Simulation summary

We ran DFT (PBE) on CoIr$_{2}$RuSi$_{8}$ (P2/m, No. 10) (remark: doubtful: it includes the strain energy of another functional's geometry) and found that its heat of formation is -0.4 eV per atom. We ran DFT (PBEsol) on As$_{4}$Ba$_{8}$H$_{2}$O (I4/mmm, No. 139) (-0.5% uniaxial strain along [001]) and found that its mean ε$_{trans}$ is 0.099 %. When 4H-CSi (P6$_{3}$mc, No. 186) (started as P63mc (form 1)) is calculated with revPBE (remark: doubtful: it includes the strain energy of another functional's geometry), the energy difference ΔE with respect to the zincblende phase is -0.46 meV/atom. When Bi$_{3}$InN$_{4}$ (Pm$\bar{3}$m, No. 221) is calculated with LAK, the density of states within about 0.2 eV of the Fermi energy is 0.142 states/eV per atom, the isotropic shear modulus μ (Hill approximation) is 72.20 GPa, the E$_{VRH}$ is 182.1 GPa, the stiffness matrix element C11 is 231.9 GPa, the stiffness matrix element C12 is 74.23 GPa and the stiffness matrix element C44 is 68.08 GPa. We ran DFT (PBE) on Co$_{7}$Ga$_{6}$Ge$_{2}$ (Fd$\bar{3}$m, No. 227) and found that its mean atomic volume is 13 A^3/atom. When CdLu$_{2}$Pd$_{2}$ (P4/mbm, No. 127) is calculated with PET-OMat-S (machine-learned potential), the mean atomic volume is 21 A^3/atom. We ran DFT-LDA on AgF$_{6}$Sn (P$\bar{1}$, No. 2) (-1.5% biaxial strain in the (001) plane) and found that its largest Ag–ligand distance in the first coordination shell is 2.077 Å and its out-of-plane strain ε$_{⊥}$ for the (001) orientation is 1.527 %. When MoN$_{2}$Nb (P$\bar{3}$m1, No. 164) (-4.5% uniaxial strain along [0001]) is calculated with PET-OMAD-S (machine-learned potential), the mean atomic volume is 10 A^3/atom. We ran MACE-MPA-0 (machine-learned potential) on In$_{6}$N$_{5}$P (Cm, No. 8) and found that its B$_{0}$ is 97 GPa. When CoCu$_{2}$Ni (P4mm, No. 99) is calculated with EAM (force field), the stiffness matrix element C44 is 92.90 GPa, the Poisson's ratio from the Hill-averaged bulk and shear moduli is 0.298, the v$_{L}$ (polycrystal) is 5.004 km s⁻¹, the isotropic aggregate V$_{S}$ is 2.685 km s⁻¹ and the Debye temperature Θ$_{D}$ from the average sound velocity is 396.1 K. We ran DFT (PBEsol) on Al2InGa3Sb6 (P31m) (+2.4% biaxial strain in the (0001) plane) and found that its E$_{strained}$ − E$_{unstrained}$ is 11.28 meV/atom and its average of the two in-plane principal stresses (tension taken as positive) is 2.453 GPa. We ran DFT (r2SCAN) on GeSi (P2$_{1}$/m, No. 11) (-2% biaxial strain in the (001) plane) and found that its lowest zone-centre optic mode frequency (negative when imaginary) is 86.78 cm^-1. When MoS$_{2}$Se$_{2}$Ta (P3m1, No. 156) is calculated with vdW-DF-C09, the density of states within about 0.2 eV of the Fermi energy is 0.440 states/eV per atom. We ran PET-OMAD-S (machine-learned potential) on Si$_{2}$TaTi (Cmmm, No. 65) and found that its mean atomic volume is 15 A^3/atom. We ran rVV10 on O$_{4}$SiTi (P2/c, No. 13) (at 8 GPa) (remark: doubtful) and found that its hole effective mass m$_{h}$* harmonically averaged over directions is 1.616 m0. We ran DFT (r2SCAN) on As$_{2}$Cu$_{3}$K$_{3}$ (R$\bar{3}$m, No. 166) (-3% biaxial strain in the (0001) plane) and found that its hole effective mass m$_{h}$* harmonically averaged over directions is 0.660 m0, its E$_{strained}$ − E$_{unstrained}$ is 7.417 meV/atom and its average of the two in-plane principal stresses (tension taken as positive) is -1.605 GPa. When AlAs$_{6}$GaIn$_{4}$ (P3m1, No. 156) (+1.6% biaxial strain in the (0001) plane) is calculated with PET-OMAD-S (machine-learned potential), the mean atomic volume is 27 A^3/atom. When spinel In$_{2}$MgO$_{4}$ (Fd$\bar{3}$m, No. 227) is calculated with DFT (PBEsol), the mean atomic volume is 13 A^3/atom. When Co2GaSn (P4/mmm) is calculated with DFT-LDA (remark: doubtful: it includes the strain energy of another functional's geometry), the heat of formation is 0.0 eV per atom. When HfN$_{2}$Zr (P$\bar{6}$m2, No. 187) (+0.75% biaxial strain in the (10-10) plane) is calculated with PET-OMat-S (machine-learned potential), the mean atomic volume is 12 A^3/atom. We ran MACE-MPA-0 (machine-learned potential) on Ge$_{5}$Si$_{4}$Sn (R3m, No. 160) (-1% biaxial strain in the (11-20) plane) and found that its E$_{strained}$ − E$_{unstrained}$ is 2.119 meV/atom and its average of the two in-plane principal stresses (tension taken as positive) is -1.484 GPa. We ran DFT (PBE) on trirutile-type Al$_{2}$O$_{6}$Te and found that its length of lattice vector a is 4.510 Å, its unit cell dimension c is 8.831 Å, its mass per unit volume is 5.131 g/cm³ and its mean nearest-neighbour distance is 1.917 Å. We ran DFT (PBE) on PdNi3Ag2Sn2 (Pm) (-0.75% biaxial strain in the (010) plane) and found that its length of lattice vector a is 4.651 Å, its b is 4.514 Å, its unit cell dimension c is 5.902 Å, its mass per unit volume is 9.858 g/cm³, its mean nearest-neighbour distance is 2.669 Å and its minimum first-shell coordination distance d$_{min}$ of Pd is 2.720 Å. When Be$_{2}$F$_{6}$Zn (C222, No. 21) (+1.6% biaxial strain in the (001) plane) is calculated with HSE06@PBE, the calculated band gap is 8.4 eV.